CH3CH2C(O)CHCCCH* + O* → CH2CH2C(O)CHCCCH* + OH* on Ir(100); r²SCAN+rVV10//rev-vdW-DF2 (remark: not checked against measurements); reaction energy (each species adsorbed separately) -0.56 eV